Simulation summary

Q: What does HSE06+D3 give for KO2H3 (space group P21/c)?
A: The net spin moment is 0.00 μ_B/atom.

Q: What does r²SCAN+U give for CoO (space group P1, No. 1)?
A: The net spin moment is 0.00 μ_B/atom.

Q: What does DFT-PBE give for MnO2 (space group P2/m, No. 10)?
A: The net spin moment is 0.00 μ_B/atom.

Task: estimate the r²SCAN+rVV10 result for SnNbS2 (space group P6_3/mmc, No. 194).
Answer: net spin moment 0.00 μ_B/atom

Task: estimate the r²SCAN+rVV10 result for CrB-type NiB.
Answer: net spin moment 0.00 μ_B/atom

Task: estimate the DFT-r2SCAN result for RbCd4Tl (space group Cmcm, No. 63).
Answer: net spin moment 0.00 μ_B/atom

Task: estimate the DFT-r2SCAN result for SrRuNbO6 (space group P-31m, No. 162).
Answer: net spin moment 0.00 μ_B/atom

Task: estimate the DFT-PBE result for Ca4CuBN4 (space group P4/mmm, No. 123).
Answer: net spin moment 0.00 μ_B/atom

Q: What does DFT-r2SCAN give for OsTe2 (space group Pnnm, No. 58)?
A: The net spin moment is 0.00 μ_B/atom.

Task: estimate the DFT-r2SCAN result for SrCa2N2 (space group P-3m1).
Answer: net spin moment 0.00 μ_B/atom

Q: What does rev-vdW-DF2 give for Pt2PI (space group P-4m2)?
A: The net spin moment is 0.00 μ_B/atom.

Q: What does r²SCAN+U give for CoMnPdF6 (space group P312, No. 149)?
A: The net spin moment is 0.67 μ_B/atom.

Task: estimate the DFT-r2SCAN result for BaPoO3 (space group R-3c, No. 167).
Answer: net spin moment 0.00 μ_B/atom

Task: estimate the r²SCAN+rVV10 result for Li2BeGeO4 (space group I-4, No. 82).
Answer: net spin moment 0.00 μ_B/atom

Q: What does DFT-PBE give for Sc2Ti5B6N4 (space group R-3m)?
A: The net spin moment is 0.00 μ_B/atom.

Q: What does DFT-r2SCAN give for Sc4Hf3O12 (space group P-1, No. 2)?
A: The net spin moment is 0.00 μ_B/atom.

Task: estimate the DFT-r2SCAN result for Mn3B (space group R-3m).
Answer: net spin moment 0.00 μ_B/atom

Task: estimate the r²SCANh result for Sr2HfTiO6 (space group Fm-3m).
Answer: net spin moment 0.00 μ_B/atom

Task: estimate the DFT-r2SCAN result for Cs2HfW(CN)6 (space group Fm-3m).
Answer: net spin moment 0.00 μ_B/atom

Task: estimate the DFT-r2SCAN result for KNaOs2O6 (space group Imma, No. 74).
Answer: net spin moment 0.01 μ_B/atom

Task: estimate the DFT-r2SCAN result for Mn2TiTaO6 (space group R3).
Answer: net spin moment 0.00 μ_B/atom

Task: estimate the HSE06+D3 result for Pt2IBr7 (space group P1).
Answer: net spin moment 0.00 μ_B/atom

Q: What does DFT-r2SCAN give for AuOCl (space group R-3, No. 148)?
A: The net spin moment is 0.00 μ_B/atom.

Q: What does DFT-PBE give for hexagonal Laves phase VBe2?
A: The net spin moment is 0.00 μ_B/atom.

Q: What does r²SCAN+U+rVV10 give for MgMnCl4 (space group P2/c, No. 13)?
A: The net spin moment is 0.00 μ_B/atom.

Q: What does r²SCAN+D4 give for (SCl3)(ICl4) (space group Cm, No. 8)?
A: The net spin moment is 0.00 μ_B/atom.

Task: estimate the r²SCAN+rVV10 result for Sr2BN2Br (space group R-3m, No. 166).
Answer: net spin moment 0.00 μ_B/atom

Task: estimate the DFT-r2SCAN result for BaSrPt2As2 (space group P6_3/mmc, No. 194).
Answer: net spin moment 0.00 μ_B/atom

Task: estimate the rev-vdW-DF2 result for Ba2Pd3O4Br2 (space group I4/mmm, No. 139).
Answer: net spin moment 0.00 μ_B/atom

Task: estimate the r²SCAN+rVV10 result for Ni2MnF8 (space group P-1, No. 2).
Answer: net spin moment 0.27 μ_B/atom

Q: What does r²SCAN+U give for Ca4Mn3O7 (space group R3, No. 146)?
A: The net spin moment is 0.00 μ_B/atom.

Task: estimate the DFT-r2SCAN result for Na2TcO2 (space group C2/m, No. 12).
Answer: net spin moment 0.00 μ_B/atom